DFT results

* V$_{2}$Co$_{2}$Pd [P4/mbm, #127]: r2SCAN meta-GGA colour CIELAB (L*) 83, colour CIELAB (a*) -1, colour CIELAB (b*) -2, colour CIELAB (C*) 2
* Ta$_{4}$AlB [P4/mcc, #124]: r2SCAN meta-GGA colour CIELAB (L*) 79, colour CIELAB (a*) -1, colour CIELAB (b*) 4, colour CIELAB (C*) 4
* K$_{3}$Sb$_{2}$ [C2/c, #15]: r2SCAN+rVV10 colour CIELAB (L*) 49, colour CIELAB (a*) 1, colour CIELAB (b*) -12, colour CIELAB (C*) 12
* Fe$_{2}$Co [P-3m1, #164]: r2SCAN meta-GGA colour CIELAB (L*) 79, colour CIELAB (a*) 0.00, colour CIELAB (b*) 2, colour CIELAB (C*) 2
* LaRh$_{4}$Ir$_{2}$ [I4/mmm, #139]: r2SCAN meta-GGA colour CIELAB (L*) 84, colour CIELAB (a*) 1, colour CIELAB (b*) -1, colour CIELAB (C*) 1
* La2Pd2SbAs [P-6m2]: r2SCAN meta-GGA colour CIELAB (L*) 73, colour CIELAB (a*) 3, colour CIELAB (b*) 7, colour CIELAB (C*) 8
* YbCo$_{2}$ [Fd-3m, #227]: r2SCAN meta-GGA colour CIELAB (L*) 84, colour CIELAB (a*) 0.00, colour CIELAB (b*) 7, colour CIELAB (C*) 7
* LaZrTaIr2 [I-4m2]: r2SCAN meta-GGA colour CIELAB (L*) 76, colour CIELAB (a*) -2, colour CIELAB (b*) 6, colour CIELAB (C*) 7
* Sr2Ag2Sn3 [C2/m]: r2SCAN meta-GGA colour CIELAB (L*) 80, colour CIELAB (a*) 1, colour CIELAB (b*) 4, colour CIELAB (C*) 4
* LaYAuSi$_{3}$ [Fmmm, #69]: r2SCAN meta-GGA colour CIELAB (L*) 75, colour CIELAB (a*) 3, colour CIELAB (b*) 4, colour CIELAB (C*) 5
* MgZrInGa [Pmmm, #47]: r2SCAN meta-GGA colour CIELAB (L*) 79, colour CIELAB (a*) -1, colour CIELAB (b*) -2, colour CIELAB (C*) 2
* Zr$_{2}$Rh$_{5}$AlB$_{2}$ [P4/mbm, #127]: r2SCAN meta-GGA colour CIELAB (L*) 76, colour CIELAB (a*) 1, colour CIELAB (b*) 7, colour CIELAB (C*) 7
* Nb3ZnC [Cmcm]: r2SCAN meta-GGA colour CIELAB (L*) 77, colour CIELAB (a*) 0.00, colour CIELAB (b*) 1, colour CIELAB (C*) 1
* Sr$_{2}$Pd$_{3}$AgGe$_{4}$ [P-4m2, #115]: r2SCAN meta-GGA colour CIELAB (L*) 85, colour CIELAB (a*) -3, colour CIELAB (b*) 15, colour CIELAB (C*) 15
* Sc$_{2}$CrCo$_{3}$ [P6$_{3}$/mmc, #194]: r2SCAN meta-GGA colour CIELAB (L*) 81, colour CIELAB (a*) 0.00, colour CIELAB (b*) 3, colour CIELAB (C*) 3
* NiAlSi [Pnma, #62]: r2SCAN meta-GGA colour CIELAB (L*) 62, colour CIELAB (a*) 4, colour CIELAB (b*) -16, colour CIELAB (C*) 16
* Ba$_{2}$RhBi$_{6}$ [P-3m1, #164]: r2SCAN+rVV10 colour CIELAB (L*) 82, colour CIELAB (a*) 1, colour CIELAB (b*) 5, colour CIELAB (C*) 5
* La2GaGe2 [C2/m]: r2SCAN meta-GGA colour CIELAB (L*) 75, colour CIELAB (a*) -1, colour CIELAB (b*) 1, colour CIELAB (C*) 1
* SrNiRuGa$_{2}$ [I-4m2, #119]: r2SCAN meta-GGA colour CIELAB (L*) 77, colour CIELAB (a*) 0.00, colour CIELAB (b*) 3, colour CIELAB (C*) 3
* MgPt$_{2}$Zn [I4/mmm, #139]: r2SCAN meta-GGA colour CIELAB (L*) 81, colour CIELAB (a*) 0.00, colour CIELAB (b*) 4, colour CIELAB (C*) 4
* LaNiSi$_{3}$ [I4mm, #107]: r2SCAN meta-GGA colour CIELAB (L*) 79, colour CIELAB (a*) 0.00, colour CIELAB (b*) 1, colour CIELAB (C*) 1
* Ti$_{4}$VN$_{4}$ [I4/m, #87]: r2SCAN meta-GGA colour CIELAB (L*) 82, colour CIELAB (a*) 2, colour CIELAB (b*) 3, colour CIELAB (C*) 3
* VFe$_{4}$Ga [Cmmm, #65]: r2SCAN meta-GGA colour CIELAB (L*) 79, colour CIELAB (a*) 1, colour CIELAB (b*) 0.00, colour CIELAB (C*) 1
* Zr$_{4}$P$_{3}$S [R-3m, #166]: r2SCAN meta-GGA colour CIELAB (L*) 75, colour CIELAB (a*) 5, colour CIELAB (b*) 10, colour CIELAB (C*) 11
* YAlGe [I4/mmm]: r2SCAN meta-GGA colour CIELAB (L*) 76, colour CIELAB (a*) 3, colour CIELAB (b*) 1, colour CIELAB (C*) 3
* PdAuGa$_{3}$ [Immm, #71]: r2SCAN meta-GGA colour CIELAB (L*) 88, colour CIELAB (a*) -1, colour CIELAB (b*) 4, colour CIELAB (C*) 4
* Sr$_{2}$Rh$_{2}$Cu$_{15}$ [R-3m, #166]: r2SCAN meta-GGA colour CIELAB (L*) 83, colour CIELAB (a*) -2, colour CIELAB (b*) 3, colour CIELAB (C*) 4
* La2Rh5InB2 [P4/mbm]: r2SCAN meta-GGA colour CIELAB (L*) 72, colour CIELAB (a*) 1, colour CIELAB (b*) 0.00, colour CIELAB (C*) 1
* La$_{8}$CuIn$_{2}$ [C2/m, #12]: r2SCAN meta-GGA colour CIELAB (L*) 84, colour CIELAB (a*) 1, colour CIELAB (b*) 0.00, colour CIELAB (C*) 1
* AgO [P42/mmc]: r2SCAN meta-GGA colour CIELAB (L*) 53, colour CIELAB (a*) -9, colour CIELAB (b*) -19, colour CIELAB (C*) 21
* Ca3Pd6PtB2 [R-3m]: r2SCAN meta-GGA colour CIELAB (L*) 81, colour CIELAB (a*) -3, colour CIELAB (b*) 6, colour CIELAB (C*) 7
* Ta$_{2}$NiIr [I4/mmm, #139]: r2SCAN meta-GGA colour CIELAB (L*) 84, colour CIELAB (a*) -3, colour CIELAB (b*) 4, colour CIELAB (C*) 5